First-principles data

bare TiN(100) slab, H2 adsorbed on a full inhibitor layer of bis(dimethylamino)dimethylsilane (bound by SiMe2(NMe2)2 → SiC4H12N* + C2H6N*; 1.1 per nm²), surface cell area 1.78 nm²
functional: r²SCAN+rVV10
shortest distance from the molecule's H to the surface's Ti: 2.21 Å
relative lengthening of the adsorbate's most stretched H-H bond on adsorption: 4 %
Bader net charge of the adsorbate: -0.04 e

amorphous TiO2 with 4.1 OH per nm², tricarbonyl(trimethylenemethane)ruthenium adsorbed on a full inhibitor layer of aniline (bound by aniline + OH* → C6H6N* + H2O; 2.7 per nm²), 1.46 nm² cell
functional: r²SCAN+rVV10
remark: one patch of a glass that a learned potential made
shortest distance from the molecule's H to the surface's Ti: 2.84 Å
elevation of the precursor's Ru above the highest non-hydrogen atom of the undisturbed layer: -0.3 Å
Bader net charge of the adsorbate: -0.03 e